Calculated properties

[DFT-LDA] CoFeGaV (F4̄3m): mean Fermi velocity ⟨vF⟩ = 1.423 10⁵ m/s
[r2SCAN meta-GGA] MgPtRhSc (F4̄3m): V/N = 16.0 Å^3/atom
[PBEsol+DMFT] AlIr₄Nb (F4̄3m): largest persistent d-electron local moment in the paramagnet = 0.067 μ_B, maximum short-time (τ = 0) d-shell moment = 1.747 μ_B, quasiparticle mass enhancement factor m*/mb = 1.023
[DFT (PBEsol)] C₂Ge₃Si₃ (Pmm2): D(E) averaged from about 0.2 eV below to about 0.2 eV above EF = 0.071 states/eV per atom
[r2SCAN meta-GGA] HgMg₄S₅ (I4̄): mh* (harmonic average over directions) = 0.720 m₀
[DFT-LDA] O₅PbRhSr₂ (Immm): V/N = 14.1 Å^3/atom
[DFT-LDA] In6NSb2PAs2 (Cm), +2.4% biaxial strain in the (001) plane, other dimensions held: D(E) averaged from about 0.4 eV below to about 0.4 eV above EF = 0.158 states/eV per atom
[HSE06 hybrid DFT] Cd₃GeO₈Sn₄ (Pm), at a pressure of 3 GPa: calculated Eg (direct) = 1.067 eV